compound, space group, system, theory, calculated band gap [eV]
HfNbIn (110) surface, I4mm, 12.5 Å film, DFT-HSE06, 0.00
Mg2Pd5Al (100) surface, Pbam, 10.8 Å film, DFT-HSE06, 0.00
MgIn2P2, P63/mmc, "(10-10) surface, 6.8 Å film", DFT-HSE06, 0.00
HfZr2Se2Te4, Cm, -, DFT (LDA), 0.00
Y2Pt2Sn (100) surface, P4/mbm, 3.8 Å film, DFT-PBEsol, 0.00
MgSc2Pd3, P4/mmm, -, DFT-HSE06, 0.00
Zr5NiZn4, P4/mmm, -, DFT-PBEsol, 0.00
MnTe2, Pa-3, "(001) surface, 12.6 Å film", DFT-HSE06, 0.00
Sn3Se4 (001) surface, C2/m, 6.2 Å film, TM, 0.97
HgZn4STe4 (100) surface, Imm2, 8.5 Å film, r2SCAN+D3(BJ), 1.95
Au2Cu3InSn6 (11-20) surface, R-3, 3.7 Å film, DFT-r2SCAN, 0.00
MgNi2Cu3 (0001) surface, R-3m, 18.8 Å film, HSEsol, 0.00
Hf2Al, I4/mcm, "(100) surface, 10.1 Å film", DFT-HSE06, 0.00
L12 Pt3Sn (111) surface, Pm-3m, 9.3 Å film, WC, 0.00
AcLaS4, Cm, -, DFT-HSE06, 2.97
Pb4Cd2TeSe5, C2, -, DFT-r2SCAN, 0.54
CaMgY2, -, "(110) slab, about 8 Å thick (on the ordered crystal's own axes), with Sr for the outermost Ca", DFT-HSE06, 0.00
Pd5Zn2Si, Pbam, -, HSE12s, 0.00
CaNbBi2O8, Cmmm, "(100) surface, 10.4 Å film", BLYP, 0.00
IrCo6Ni5 (001) surface, Immm, 15.7 Å film, DFT-PBEsol, 0.00
Ag2HgBr4, I-42m, -, DFT (LDA), 0.91
RhTeBr, C2/m, "sheet, 3 layers", rVV10, 0.57
La5As4Bi, R-3m, -, DFT-PBEsol, 0.00
IrAg2CuAl4, P3m1, "(11-20) surface, 10.5 Å film", DFT-HSE06, 0.00